Formula & Symmetry & System & Functional & Remark & ΔP_min, lowest principal value of the transition-state elastic dipole tensor less the orientational average of the ground-state one (P > 0 for expansion) [eV] & ΔP2 (ΔP1 ≤ ΔP2 ≤ ΔP3), principal values of the saddle-point elastic dipole minus the orientation-averaged ground-state dipole, positive = expansive [eV] & ΔP_max, largest principal elastic dipole of the transition state after subtracting the orientation-averaged ground-state dipole (positive for dilatation of the crystal) [eV] \\
\hline
zircon-type ZrSiO₄ & - & N hopping between interstitial positions, path: the lowest for long-range travel, charge +3 & DFT-PBEsol & not checked against measurements & -2.1 & 3.7 & 7.4 \\
W & - & diffusion of the Mn_W-V_W complex, path: the lowest for long-range travel & DFT (r2SCAN) & the same calculation in PBEsol missed its lab check & -6.1 & 2.2 & 2.6 \\
zinc-blende GaP & F-43m & Ar migration by the interstitial mechanism, path: the lowest for long-range travel, charge 0 & DFT-PBEsol & not checked against measurements & -3.8 & -2.5 & 10.5 \\
Nb & - & diffusion of the Pd_Nb-V_Nb complex, path: the lowest for long-range travel & RPBE & an unconfirmed saddle; the same calculation in PBEsol missed its lab check & -3.8 & 4.0 & 4.0 \\
sinoite (Si₂N₂O) & - & Co hopping between interstitial positions, path: the lowest for long-range travel along one line, charge 0 & DFT-PBEsol & a rival form or path lies close; the supercell may bias an open shell's anisotropy; not checked against measurements & -2.7 & -0.2 & 2.7 \\
Cu₂O & Pn-3m, No. 224 & Ni hopping between interstitial positions, path: the lowest for long-range travel, charge 0 & DFT (r2SCAN) & a rival form or path lies close; not checked against measurements & -3.1 & -1.4 & 2.8 \\
monoclinic ZrO₂ & - & Mn hopping between interstitial positions, path: the lowest for long-range travel along one line, charge +2 & DFT (r2SCAN) & a change of spin could lower the barrier; a rival form or path lies close; the supercell may bias an open shell's anisotropy; not checked against measurements & 2.2 & 4.9 & 11.5 \\
C-type Y₂O₃ & - & diffusion of the Mg_Y-V_Y complex, path: the lowest for long-range travel, charge -4 & hybrid DFT (HSE06) & the pair may not be bound; a rival form or path lies close; not checked against measurements & -9.4 & -5.4 & 5.2 \\
MgO & - & Au hopping between interstitial positions, path: the lowest for long-range travel, charge -1 & hybrid DFT (HSE06) & a rival form or path lies close; not checked against measurements & -16.4 & 5.8 & 14.6 \\
bixbyite Sc₂O₃ & - & He hopping between interstitial positions, path: the lowest for long-range travel, charge 0 & hybrid DFT (HSE06) & not checked against measurements & -0.4 & 2.2 & 6.1 \\
theta-Al₂O₃ & - & Ca hopping between interstitial positions, path: the lowest for long-range travel along one line, charge +2 & DFT-PBEsol & not checked against measurements & -10.5 & 0.6 & 17.6 \\
hexagonal close-packed Ti & - & He hopping between interstitial positions, path: the lowest for long-range travel & RPBE & a rival form or path lies close; the same calculation in PBEsol missed its lab check & -0.8 & 0.0 & 1.7 \\
rock-salt ZrN & - & diffusion of the F_N-V_N complex, path: the lowest for long-range travel & RPBE & not checked against measurements & 3.9 & 9.0 & 16.8 \\
hexagonal La₂O₃ & P-3m1, No. 164 & Zr hopping between interstitial positions, path: the lowest for long-range travel within one plane, charge +2 & hybrid DFT (HSE06) & a rival form or path lies close; the supercell may bias an open shell's anisotropy; not checked against measurements & 1.4 & 5.4 & 24.6 \\
wurtzite BeO & P63mc & Li migration by the interstitial mechanism, path: the lowest for long-range travel within one plane, charge +1 & hybrid DFT (HSE06) & not checked against measurements & 0.4 & 0.4 & 15.3 \\
InP & - & Cr hopping between interstitial positions, path: the lowest for long-range travel, charge +1 & DFT (r2SCAN) & this method missed its lab check & -0.9 & -0.1 & 0.3 \\
c-BN & - & S hopping between interstitial positions, path: the lowest for long-range travel, charge 0 & DFT (r2SCAN) & not checked against measurements & -24.6 & 5.1 & 16.9 \\
rutile GeO₂ & - & W hopping between interstitial positions, path: the lowest for long-range travel along one line, charge +3 & DFT-PBEsol & a rival form or path lies close; the supercell may bias an open shell's anisotropy; not checked against measurements & -23.0 & -12.4 & 14.6 \\
3C-SiC & - & vanadium hopping between interstitial positions, path: the lowest for long-range travel, charge +2 & DFT (r2SCAN) & a change of spin could lower the barrier; a rival form or path lies close; not checked against measurements & -12.9 & 3.3 & 19.7 \\
α-Ta & - & He hopping between interstitial positions, path: the lowest for long-range travel & DFT-PBEsol & this method missed its lab check & -0.2 & 0.5 & 1.2 \\
AlAs & - & B hopping between interstitial positions, path: the lowest for long-range travel, charge -1 & DFT-PBEsol & a rival form or path lies close; not checked against measurements & -14.4 & -4.2 & 9.5 \\